Formula	Space group	System	Functional	Remark	Result	measured
ZrAl2BaO6	#155	-	B3PW91	-	calculated smallest direct gap 4.918 eV	-
PdNiFe2	#123	-	SevenNet-0 (machine-learned potential)	-	lowest optical phonon at the zone centre (negative if imaginary) 106.5 cm⁻¹	-
L12 FePd3	Pm-3m	spins ferromagnetic	HSE06	-	density of states within about 0.4 eV of the Fermi level 0.375 states/eV per atom; spin polarisation near the Fermi level -38.82 %; largest spin moment on one atom 3.750 μB	FePd3 (Pm-3m): ordered moment 3 μB (for Fe, atomically ordered, neutron diffraction)
GaAlPd5Mg	#107	-	MS0	-	formation energy -0.79 eV/atom	-
HgCs2Se2	#12	(001)-plane biaxial strain: +1.2%	r2SCAN	-	hole mass (harmonic mean over directions) 1.278 m_e; energy relative to the unstrained cell 0.894 meV/atom; mean in-plane stress, positive in tension 0.289 GPa	-
C10H10Br2CdN6O2	#2	-	rVV10	-	shear modulus (Hill average) 7.60 GPa; Young's modulus (Hill average) 20.20 GPa; Poisson's ratio (Hill average) 0.329	-
Ta3NbCo8Ga4	Pm-3m	spins alternating (001) planes	PBEsol	-	density 11.48 g/cm³; mean distance to the nearest neighbour 2.558 Å	-
C7H9NO2Se	#1	at the lattice parameters of C7H9NO2S	HISS	doubtful	hole mass (harmonic mean over directions) 2.554 m_e	-
InPd6Gd2	#164	+0.75% strain applied along the [0001] axis	HSE06	-	net magnetic moment 1.60 μB/atom	-
orthorhombic WO3	#60	-	HSE06	-	mean electron effective mass 0.39 m_e	WO3 (P21/c): electron mass 0.9 m_e (298 K, approximate value)
NaK2GeOF5	#107	(110)-plane biaxial strain: +0.75%	GW (G0W0@r2SCAN)	-	calculated band gap 7.26 eV	-
Hg2Zn5S7	I-4m2	-	N12	-	calculated smallest direct gap 1.045 eV	-